Relaxed structures from a DFT study of interstitial H in amorphous In-Sn oxide (In:Sn = 1:1)

They can include metastable forms and reference structures, such as a clean host or a free molecule. Learned potentials proposed many of the starting structures, and made any amorphous part.

A periodic cell (HIn28O98Sn28, charge -1), relaxed in r2SCAN:
155
Lattice="12.6706 0 0 0 12.6706 0 0 0 12.6706" pbc="T T T"
Sn 12.396 1.341 0.12
In 12.537 6.669 0.113
O 1.641 1.833 0.178
O 4.034 3.716 0.227
O 8.644 3.996 0.198
In 1.909 3.91 0.305
In 0.626 10.361 0.331
O 8.972 11.47 0.338
O 6.762 1.001 0.432
O 10.652 2.234 0.427
O 11.175 10.065 0.366
Sn 3.008 7.663 0.491
In 8.681 1.764 0.599
O 2.289 11.553 0.612
O 12.589 4.586 0.735
O 1.111 8.264 0.787
O 6.287 9.473 0.758
O 4.846 11.795 0.905
In 4.798 1.569 1.1
Sn 6.54 7.475 1.065
In 7.005 11.572 1.057
O 6.359 5.374 1.384
In 9.878 8.124 1.381
O 11.992 12.616 1.511
O 3.553 9.291 1.709
Sn 10.415 11.357 1.841
Sn 4.55 4.705 1.927
O 8.274 6.913 1.896
O 11.61 7.36 1.913
O 3.419 6.394 1.993
Sn 8.225 4.692 2.095
O 12.542 2.4 2.283
Sn 3.348 11.489 2.315
O 9.559 0.511 2.373
O 8.13 2.707 2.47
O 2.461 3.956 2.512
O 0.531 10.262 2.458
O 3.401 0.825 2.556
O 5.325 2.978 2.585
O 9.595 9.755 2.683
Sn 12.344 4.324 2.822
O 10.382 4.685 2.997
O 5.808 7.695 2.988
In 0.478 8.222 3.012
O 7.041 12.498 2.99
O 0.652 6.045 3.152
Sn 11.483 1.059 3.366
O 4.973 10.653 3.355
Sn 4.218 8.754 3.555
In 2.136 2.135 3.749
O 11.169 11.712 3.808
Sn 2.488 5.763 3.86
Sn 8.365 1.322 3.962
O 4.421 5.207 3.993
O 7.795 5.226 3.985
O 2.485 7.849 3.969
O 0.672 0.609 4.172
In 7.466 7.364 4.223
O 2.51 10.972 4.176
Sn 0.451 11.22 4.23
O 0.639 3.609 4.536
O 9.524 7.406 4.516
Sn 6.565 11.217 4.46
O 10.196 1.892 4.607
In 5.446 3.462 4.637
O 7.576 9.54 4.58
O 12.263 9.256 4.708
In 9.795 9.503 4.795
In 9.81 5.378 4.911
O 3.65 2.499 5.224
O 7.318 2.593 5.181
O 7.89 12.525 5.422
O 4.673 9.148 5.495
O 1.777 5.886 5.753
H 9.548 10.976 5.967
O 5.423 11.808 6.023
In 3.414 10.76 6.237
O 6.902 7.313 6.264
O 0.194 11.392 6.253
O 11.214 4.889 6.402
O 5.708 4.309 6.545
In 0.574 4.264 6.597
O 1.845 9.179 6.583
O 8.641 4.872 6.673
Sn 12.436 9.419 6.736
O 2.925 0.012 6.799
O 10.443 8.898 6.759
In 3.977 1.724 7.128
Sn 7.381 3.248 7.158
Sn 2.099 7.282 7.246
Sn 5.532 8.551 7.214
O 4.128 7.037 7.294
Sn 6.944 12.442 7.255
In 1.023 0.27 7.514
O 6.191 1.637 7.463
O 1.223 2.412 7.458
O 6.957 10.115 7.659
Sn 7.72 6.311 7.79
O 0.047 7.626 7.751
In 4.305 5.011 7.937
In 9.518 10.332 7.934
O 9.216 2.685 8.073
O 4.168 9.855 8.148
Sn 10.293 4.492 8.223
O 2.099 5.427 8.174
O 8.776 12.304 8.155
O 3.927 3.088 8.623
O 11.74 10.102 8.611
O 12.222 4.085 8.658
O 7.071 4.64 8.749
O 9.502 6.47 8.685
O 11.928 0.586 8.81
O 6.496 7.562 8.767
O 1.498 11.198 8.838
O 6.146 12.311 9.132
O 2.098 8.043 9.297
In 9.823 0.964 9.411
Sn 0.727 2.653 9.512
O 1.872 1.052 9.691
Sn 12.493 8.318 9.679
Sn 2.8 9.899 9.719
Sn 6.662 10.458 9.687
O 8.564 9.896 9.829
Sn 12.448 11.57 9.917
O 4.254 5.531 10.051
O 9.77 4.388 10.24
In 2.06 5.902 10.216
O 10.517 11.733 10.533
O 0.093 6.604 10.634
In 5.627 6.996 10.589
O 10.737 8.55 10.589
O 5.487 9.14 10.563
In 4.143 3.286 10.718
O 1.99 3.8 10.71
O 6.161 2.918 10.759
In 7.763 4.112 10.819
O 0.62 9.818 10.85
O 3.718 11.344 10.754
In 6.428 0.846 10.941
In 9.381 6.954 10.85
O 8.538 1.531 10.957
O 12.093 2.517 11.057
O 7.441 6.211 11.25
Sn 9.713 10.163 11.527
O 6.509 11.387 11.526
In 2.508 0.261 11.556
O 4.32 1.306 11.681
O 3.184 9.037 11.688
O 0.342 12.35 11.687
In 10.791 4.05 12.063
Sn 4.768 10.259 12.203
O 2.114 6.03 12.324
O 8.767 8.543 12.33
O 10.527 6.126 12.369
O 4.948 7.176 12.572

A periodic cell (HIn28O98Sn28, charge -1), relaxed in HSE06:
155
Lattice="12.6706 0 0 0 12.6706 0 0 0 12.6706" pbc="T T T"
Sn 12.4 1.353 0.115
In 12.534 6.667 0.102
O 1.64 1.836 0.196
O 4.019 3.715 0.235
O 8.631 4.008 0.21
O 10.617 2.182 0.289
In 1.899 3.91 0.288
In 0.638 10.357 0.343
O 8.968 11.428 0.345
O 6.764 0.996 0.435
O 11.197 10.1 0.363
Sn 3.005 7.666 0.513
In 8.663 1.791 0.607
O 2.285 11.555 0.622
O 12.602 4.604 0.745
O 1.111 8.255 0.79
O 6.29 9.458 0.768
O 4.852 11.765 0.907
In 7.009 11.571 1.05
In 4.797 1.568 1.091
Sn 6.449 7.483 1.179
O 6.316 5.385 1.445
In 9.838 8.152 1.424
O 11.978 12.634 1.493
O 3.55 9.274 1.744
Sn 10.418 11.376 1.829
Sn 4.506 4.685 1.94
O 8.232 6.934 1.87
O 11.588 7.383 1.869
O 3.407 6.383 2.003
Sn 8.198 4.704 2.094
O 12.434 2.422 2.239
Sn 3.355 11.487 2.31
O 9.553 0.519 2.356
O 3.415 0.816 2.54
O 8.13 2.72 2.475
O 2.432 3.949 2.509
O 0.541 10.254 2.464
O 5.301 2.97 2.582
O 9.627 9.781 2.699
Sn 12.334 4.331 2.812
O 10.388 4.712 3.012
In 0.444 8.225 3.006
O 7.056 12.476 2.984
O 5.762 7.705 3.076
O 0.624 6.053 3.176
Sn 11.48 1.059 3.352
O 4.957 10.659 3.377
Sn 4.171 8.785 3.607
In 2.155 2.129 3.74
O 11.196 11.731 3.782
Sn 2.46 5.771 3.868
Sn 8.363 1.318 3.953
O 4.366 5.163 3.998
O 7.814 5.265 3.971
O 2.462 7.84 3.977
O 0.683 0.619 4.109
O 2.515 10.978 4.171
Sn 0.461 11.231 4.219
In 7.449 7.378 4.278
O 0.625 3.593 4.506
O 9.505 7.437 4.531
Sn 6.559 11.222 4.455
O 10.187 1.859 4.595
In 5.41 3.433 4.632
O 7.556 9.547 4.563
O 12.283 9.275 4.713
In 9.773 9.529 4.815
In 9.801 5.409 4.907
O 7.297 2.596 5.149
O 3.652 2.44 5.22
O 7.866 12.537 5.41
O 4.651 9.155 5.53
O 1.766 5.861 5.771
H 9.558 10.989 5.912
O 5.438 11.786 6.032
O 0.246 11.408 6.245
O 6.897 7.312 6.301
In 3.412 10.771 6.267
O 11.184 4.867 6.389
O 5.669 4.264 6.541
In 0.535 4.241 6.56
O 1.856 9.173 6.592
O 8.617 4.881 6.657
Sn 12.462 9.441 6.729
O 10.47 8.938 6.777
O 2.949 0.016 6.853
In 4.016 1.722 7.134
Sn 7.375 3.24 7.117
Sn 5.516 8.546 7.243
O 4.119 7.034 7.285
Sn 2.097 7.279 7.253
Sn 6.955 12.415 7.25
O 6.212 1.612 7.437
O 1.207 2.425 7.461
In 1.043 0.286 7.553
O 6.924 10.094 7.688
Sn 7.705 6.286 7.815
O 0.064 7.655 7.755
In 4.304 5.015 7.949
O 9.203 2.66 8.003
In 9.583 10.325 7.992
O 8.797 12.262 8.112
Sn 10.275 4.452 8.201
O 2.123 5.457 8.206
O 4.154 9.85 8.168
O 3.948 3.085 8.628
O 12.211 4.081 8.629
O 11.788 10.122 8.605
O 7.064 4.595 8.716
O 9.485 6.405 8.704
O 11.907 0.567 8.811
O 6.468 7.525 8.772
O 1.511 11.223 8.871
O 6.197 12.309 9.138
O 2.104 8.074 9.302
In 9.8 0.946 9.37
Sn 0.762 2.709 9.508
O 1.851 1.08 9.699
Sn 12.526 8.337 9.677
Sn 2.801 9.913 9.732
Sn 6.678 10.457 9.697
O 8.572 9.907 9.843
Sn 12.455 11.584 9.928
O 4.289 5.544 10.058
O 9.765 4.242 10.195
In 2.104 5.936 10.234
O 10.749 8.563 10.53
O 10.523 11.707 10.512
O 0.147 6.647 10.645
In 5.658 7 10.625
O 5.514 9.139 10.572
In 4.165 3.297 10.723
O 2.033 3.826 10.699
O 6.171 2.921 10.81
In 7.772 4.107 10.788
In 9.396 6.984 10.848
O 3.71 11.339 10.776
In 6.436 0.844 10.945
O 8.52 1.475 10.914
O 0.627 9.835 10.858
O 12.191 2.587 11.084
O 7.483 6.186 11.161
Sn 9.748 10.16 11.532
O 6.498 11.384 11.529
In 2.503 0.273 11.557
O 4.318 1.308 11.683
O 3.211 9.033 11.709
O 0.347 12.375 11.681
In 10.8 4.026 12.014
Sn 4.785 10.253 12.197
O 2.137 6.036 12.331
O 10.568 6.075 12.274
O 8.84 8.543 12.319
O 4.952 7.177 12.594

A periodic cell (HIn28O98Sn28, charge -1), relaxed in r2SCAN:
155
Lattice="12.6706 0 0 0 12.6706 0 0 0 12.6706" pbc="T T T"
In 12.6 6.697 0.089
Sn 12.386 1.335 0.224
O 6.809 1.018 0.283
O 1.675 1.76 0.315
O 3.945 3.724 0.289
In 1.841 3.878 0.272
O 8.836 3.949 0.261
O 8.967 11.475 0.346
Sn 3.067 7.569 0.373
O 11.188 10.064 0.394
In 0.661 10.294 0.373
In 8.708 1.772 0.711
O 2.466 11.375 0.75
O 12.569 4.635 0.765
Sn 6.699 7.451 0.922
O 1.243 8.249 0.897
In 4.801 1.685 1.069
In 6.973 11.738 1.083
O 4.828 12.053 1.132
O 6.557 5.327 1.26
In 9.932 7.924 1.348
O 4.037 9.107 1.44
O 11.98 12.587 1.592
Sn 4.736 4.839 1.786
O 3.291 6.24 1.882
O 11.722 7.375 1.889
Sn 10.418 11.323 1.866
O 12.081 2.457 2.11
O 8.421 6.776 2.101
Sn 8.355 4.675 2.166
O 9.496 0.451 2.399
O 7.099 10.143 2.393
O 8.168 2.693 2.533
O 5.366 3.072 2.518
H 8.041 9.854 2.471
O 0.478 10.285 2.49
O 3.339 1.09 2.639
O 1.991 3.963 2.6
Sn 3.345 11.814 2.568
O 9.664 9.632 2.673
Sn 12.443 4.329 2.849
O 10.426 4.693 3.029
O 5.857 7.548 2.973
O 6.838 0.101 3.109
In 0.514 8.243 3.053
Sn 11.379 1.095 3.414
O 0.56 6.106 3.418
Sn 4.366 8.726 3.471
O 4.792 10.713 3.494
Sn 2.503 5.796 3.772
O 2.577 7.907 3.798
O 4.425 5.2 3.858
O 11.065 11.71 3.881
Sn 8.291 1.25 4.036
In 2.11 2.236 3.952
O 0.603 0.672 4.061
O 7.704 5.08 4.054
O 2.402 11.149 4.232
Sn 0.364 11.301 4.229
In 7.479 7.256 4.266
Sn 6.685 11.125 4.323
O 0.404 3.439 4.627
In 5.579 3.592 4.574
O 10.099 1.889 4.669
O 12.201 9.283 4.719
O 9.511 7.276 4.796
In 9.832 9.341 4.755
O 7.685 9.458 4.863
In 9.822 5.229 4.953
O 7.232 2.448 5.263
O 3.738 2.602 5.255
O 4.724 9.056 5.449
O 8.052 12.295 5.421
O 1.964 5.806 5.719
O 5.545 11.719 5.96
In 3.509 10.767 6.106
O 6.799 7.166 6.264
O 0.274 11.504 6.267
O 11.246 4.899 6.446
O 1.84 9.186 6.455
O 5.744 4.234 6.587
In 0.58 4.258 6.612
O 8.639 4.741 6.659
O 10.382 9.637 6.688
Sn 12.472 9.561 6.716
O 3.057 0.022 6.798
In 4.219 1.68 7.061
Sn 7.43 3.108 7.197
Sn 2.057 7.312 7.169
Sn 5.542 8.514 7.226
O 4.075 7.048 7.339
Sn 7.037 12.164 7.292
O 1.177 2.398 7.474
In 1.199 0.26 7.636
O 6.341 1.425 7.603
O 12.637 7.709 7.637
In 4.19 4.97 7.812
Sn 7.667 6.164 7.76
O 6.867 10.073 7.862
O 9.334 2.624 8.014
O 4.12 9.902 7.965
O 1.982 5.442 8.113
O 8.878 12.172 8.129
Sn 10.311 4.468 8.221
In 9.668 10.248 8.51
O 4.014 3.033 8.578
O 9.485 6.408 8.581
O 11.917 10.15 8.602
O 12.227 4.096 8.711
O 7.168 4.458 8.771
O 6.536 7.469 8.761
O 11.977 0.652 9
O 1.593 11.17 8.987
O 2.015 8.085 9.241
In 9.816 0.948 9.34
O 6.249 12.222 9.383
Sn 0.701 2.659 9.516
Sn 12.485 8.358 9.619
O 1.88 1.075 9.664
Sn 3.026 9.822 9.674
O 4.184 5.519 9.921
Sn 6.405 10.329 9.937
Sn 12.514 11.561 10.012
In 1.987 5.902 10.142
O 8.326 9.979 10.126
O 10.517 8.63 10.154
O 5.003 8.966 10.205
O 9.872 4.424 10.256
O 10.488 11.567 10.393
O 0.017 6.656 10.586
In 5.623 6.894 10.559
O 8.411 1.708 10.666
In 4.143 3.408 10.676
O 2.049 3.799 10.657
In 6.395 1.069 10.821
In 7.88 4.035 10.823
In 9.431 6.891 10.751
O 3.671 11.412 10.808
O 0.345 9.78 10.98
O 6.111 3.123 11.07
O 7.509 6.144 11.135
O 12.412 2.744 11.29
In 2.49 0.378 11.51
O 4.323 1.36 11.647
Sn 9.703 10.143 11.627
O 2.958 9.104 11.691
O 0.413 12.333 11.791
O 6.18 10.665 11.986
In 10.856 4.024 12.093
O 2.007 6.015 12.235
O 8.886 8.463 12.335
O 10.566 6.188 12.355
O 10.514 1.831 12.501
O 4.848 6.833 12.487
Sn 4.226 10.494 12.538

A periodic cell (HIn28O98Sn28, charge -1), relaxed in HSE06:
155
Lattice="12.6706 0 0 0 12.6706 0 0 0 12.6706" pbc="T T T"
In 12.609 6.677 0.082
Sn 12.392 1.343 0.209
O 6.82 1.019 0.282
O 1.665 1.783 0.267
O 3.955 3.724 0.297
In 1.858 3.892 0.293
O 8.81 3.968 0.258
O 8.957 11.443 0.343
Sn 3.082 7.56 0.388
O 11.2 10.103 0.397
In 0.67 10.279 0.381
In 8.695 1.812 0.726
O 12.578 4.614 0.755
O 2.477 11.34 0.78
O 1.261 8.241 0.894
Sn 6.674 7.476 0.972
In 4.779 1.662 1.06
In 6.972 11.743 1.079
O 4.827 12.053 1.143
O 6.544 5.343 1.328
In 9.922 7.961 1.391
O 4.064 9.09 1.448
O 11.961 12.604 1.574
Sn 4.737 4.814 1.81
O 11.729 7.413 1.839
Sn 10.407 11.339 1.849
O 3.322 6.231 1.897
O 12.138 2.442 2.136
O 8.442 6.777 2.086
Sn 8.372 4.699 2.171
O 9.481 0.45 2.384
O 7.109 10.181 2.413
O 8.184 2.719 2.542
O 5.346 3.033 2.513
H 8.044 9.891 2.494
O 0.512 10.284 2.5
O 3.3 1.075 2.611
O 1.992 3.96 2.595
Sn 3.344 11.805 2.576
O 9.669 9.66 2.683
Sn 12.451 4.324 2.838
O 10.461 4.701 3.038
O 5.863 7.553 3.042
In 0.516 8.246 3.039
O 6.84 0.111 3.118
Sn 11.37 1.081 3.387
O 0.575 6.112 3.362
Sn 4.37 8.73 3.491
O 4.787 10.71 3.498
Sn 2.495 5.798 3.772
O 2.59 7.901 3.785
In 2.064 2.216 3.923
O 4.382 5.123 3.869
O 11.077 11.707 3.851
Sn 8.285 1.263 4.03
O 0.577 0.665 4.066
O 7.808 5.13 4.06
O 2.406 11.183 4.248
Sn 0.365 11.298 4.231
In 7.498 7.268 4.299
Sn 6.68 11.144 4.329
O 10.097 1.849 4.649
O 0.428 3.471 4.622
In 5.448 3.46 4.583
O 12.213 9.29 4.717
O 9.533 7.32 4.786
In 9.831 9.375 4.769
In 9.829 5.272 4.947
O 7.696 9.493 4.863
O 7.212 2.474 5.225
O 3.678 2.482 5.258
O 8.023 12.324 5.428
O 4.714 9.064 5.465
O 1.919 5.832 5.712
O 5.541 11.708 5.963
In 3.502 10.772 6.128
O 6.822 7.187 6.293
O 0.288 11.493 6.263
O 11.224 4.884 6.438
O 1.84 9.173 6.453
O 5.662 4.16 6.564
In 0.562 4.266 6.605
O 8.619 4.762 6.662
Sn 12.485 9.555 6.711
O 10.403 9.659 6.695
O 3.05 0.001 6.879
In 4.188 1.671 7.109
Sn 7.398 3.125 7.153
Sn 2.063 7.312 7.177
Sn 5.528 8.515 7.239
O 4.076 7.036 7.323
Sn 7.024 12.16 7.292
O 1.151 2.409 7.48
In 1.168 0.264 7.65
O 6.331 1.421 7.563
O 12.657 7.717 7.644
In 4.203 4.975 7.842
Sn 7.67 6.175 7.789
O 6.824 10.084 7.877
O 9.299 2.622 7.965
O 4.096 9.88 7.971
O 2.002 5.455 8.123
O 8.862 12.143 8.124
Sn 10.289 4.447 8.201
In 9.712 10.254 8.532
O 3.993 3.039 8.601
O 9.48 6.376 8.602
O 11.956 10.139 8.599
O 12.211 4.103 8.687
O 7.124 4.457 8.729
O 6.505 7.458 8.761
O 11.947 0.578 8.956
O 1.604 11.182 9.031
O 2.032 8.102 9.242
In 9.805 0.951 9.271
O 6.259 12.23 9.399
Sn 0.719 2.71 9.51
Sn 12.505 8.366 9.618
O 1.843 1.098 9.655
Sn 3.036 9.829 9.69
O 4.202 5.524 9.934
Sn 6.424 10.342 9.947
Sn 12.517 11.552 10.022
O 10.533 8.623 10.117
O 8.336 9.97 10.129
O 9.854 4.338 10.217
In 2.018 5.924 10.153
O 5.024 8.991 10.206
O 10.498 11.53 10.387
O 8.436 1.674 10.643
O 0.068 6.686 10.591
In 5.634 6.915 10.582
In 4.15 3.417 10.691
O 2.048 3.819 10.666
In 6.423 1.069 10.828
In 7.873 4.044 10.789
In 9.446 6.905 10.76
O 3.655 11.412 10.839
O 6.123 3.109 11.03
O 0.339 9.778 10.994
O 7.528 6.137 11.061
O 12.364 2.696 11.231
In 2.487 0.395 11.471
O 4.322 1.367 11.646
Sn 9.721 10.137 11.627
O 2.989 9.093 11.698
O 0.423 12.342 11.786
O 6.167 10.683 11.99
In 10.844 4.008 12.06
O 2.018 6.014 12.249
O 10.61 6.132 12.284
O 8.973 8.446 12.322
O 4.835 6.817 12.477
O 10.526 1.896 12.591
Sn 4.224 10.491 12.553

A periodic cell (In28O98Sn28), relaxed in r2SCAN:
154
Lattice="12.6706 0 0 0 12.6706 0 0 0 12.6706" pbc="T T T"
In 12.632 6.739 0.131
Sn 12.384 1.338 0.223
O 8.852 3.91 0.238
O 6.751 0.889 0.329
O 1.665 1.782 0.255
O 4.007 3.7 0.307
In 1.912 3.903 0.307
Sn 3.159 7.628 0.388
O 11.041 9.98 0.417
In 0.558 10.298 0.396
O 8.843 11.439 0.396
In 8.657 1.675 0.659
O 12.639 4.674 0.739
Sn 6.991 7.091 0.673
O 2.367 11.393 0.69
O 1.301 8.277 0.897
In 4.763 1.605 1.1
O 6.595 5.128 1.172
In 6.868 11.548 1.211
O 4.727 12.03 1.166
O 3.98 9.24 1.406
In 9.963 8.035 1.468
O 11.935 12.577 1.579
O 3.468 6.231 1.805
Sn 4.798 4.741 1.866
O 8.515 6.642 1.914
O 11.767 7.44 1.919
Sn 10.346 11.337 1.896
O 12.164 2.483 2.104
Sn 8.459 4.572 2.17
O 9.489 0.487 2.377
O 8.12 2.638 2.495
O 0.358 10.321 2.49
O 3.222 1.083 2.625
O 5.321 2.962 2.604
O 2.053 3.993 2.587
O 6.546 9.993 2.576
Sn 3.162 11.801 2.562
O 6.018 7.41 2.666
O 9.607 9.692 2.729
Sn 12.551 4.38 2.834
O 10.515 4.677 3.005
O 6.886 0.024 3.112
In 0.617 8.315 3.069
O 0.711 6.184 3.336
Sn 4.743 8.882 3.251
Sn 11.339 1.158 3.383
O 2.836 8.017 3.661
O 4.514 10.899 3.744
Sn 2.649 5.969 3.765
O 4.5 5.189 3.889
O 10.96 11.772 3.911
Sn 8.273 1.237 4.041
In 2.066 2.243 3.963
O 7.829 5.107 4.012
O 0.504 0.717 4.128
In 7.5 7.286 4.185
O 2.185 11.208 4.24
Sn 0.21 11.332 4.289
Sn 6.657 11.089 4.363
O 10.058 1.956 4.638
O 0.432 3.51 4.626
O 9.551 7.295 4.623
In 5.484 3.486 4.66
O 12.164 9.3 4.742
In 9.812 9.379 4.773
In 9.865 5.253 4.922
O 7.702 9.451 4.94
O 7.214 2.446 5.277
O 3.669 2.582 5.335
O 4.924 9.026 5.314
O 8.046 12.308 5.445
O 2.009 5.883 5.694
In 3.527 10.753 5.906
O 5.548 11.746 5.993
O 6.839 7.149 6.203
O 0.128 11.49 6.34
O 11.265 4.919 6.434
O 1.786 9.158 6.405
In 0.609 4.294 6.607
O 5.784 4.283 6.614
O 8.673 4.701 6.651
O 10.329 9.572 6.732
Sn 12.426 9.525 6.76
O 2.996 12.633 6.795
In 4.121 1.617 7.143
Sn 7.42 3.105 7.224
Sn 2.078 7.336 7.18
Sn 5.583 8.538 7.162
Sn 7.026 12.206 7.293
O 4.112 7.071 7.359
O 1.132 2.401 7.475
In 1.133 0.224 7.642
O 6.301 1.45 7.627
Sn 7.687 6.148 7.69
O 12.618 7.692 7.702
In 4.202 4.985 7.819
O 4.066 9.895 7.798
O 6.885 10.102 7.864
O 9.311 2.625 8.097
O 2.01 5.445 8.107
Sn 10.316 4.461 8.198
O 8.84 12.197 8.178
In 9.571 10.263 8.506
O 4 3.054 8.591
O 9.501 6.406 8.554
O 12.223 4.138 8.72
O 6.619 7.472 8.713
O 11.791 10.056 8.681
O 7.205 4.501 8.815
O 11.914 0.574 9.017
O 1.49 11.124 8.983
O 2.014 8.081 9.234
In 9.805 0.93 9.412
O 6.248 12.239 9.405
Sn 0.711 2.693 9.512
O 1.868 1.086 9.623
Sn 3.02 9.835 9.566
Sn 12.437 8.331 9.688
Sn 6.379 10.345 9.922
O 4.213 5.528 9.961
O 4.976 8.975 9.984
Sn 12.412 11.507 10.041
In 2.006 5.926 10.146
O 8.271 9.828 10.139
O 9.851 4.489 10.287
In 5.613 6.962 10.443
O 10.484 8.54 10.444
O 10.379 11.497 10.457
O 0.035 6.628 10.635
In 4.138 3.383 10.693
O 2.047 3.822 10.677
In 9.492 6.721 10.721
O 3.631 11.422 10.729
O 8.41 1.681 10.773
In 6.365 1.021 10.894
In 7.889 3.967 10.854
O 0.315 9.757 11.027
O 6.11 3.091 11.055
O 12.355 2.719 11.239
O 7.482 6.242 11.351
In 2.435 0.373 11.469
O 4.289 1.336 11.649
O 3.033 9.066 11.621
Sn 9.539 10.063 11.693
O 0.352 12.334 11.777
O 6.117 10.62 11.97
In 10.884 4.028 12.129
O 2.156 6.072 12.222
O 10.579 6.201 12.409
O 5.188 7.312 12.468
Sn 4.151 10.549 12.49
O 10.517 1.861 12.567
O 8.492 8.489 12.655
